r²SCAN run on InPd2Sr2 [No. 15], Pb_In defect, 12.5% Pb finished: lattice constant a = 10.49 Å, lattice constant b = 6.046 Å, lattice constant c = 8.369 Å, mean distance from the doped site to its 4 nearest neighbours = 2.842 Å, change in volume per atom = 0.324 %
PBE+D3(BJ) run on Hf2S6Zr [No. 12] finished: lattice constant a = 18.78 Å, lattice constant b = 3.616 Å, lattice constant c = 5.741 Å, density = 5.457 g/cm³, mean distance to the nearest neighbour = 2.542 Å, β of the conventional cell = 90.02 °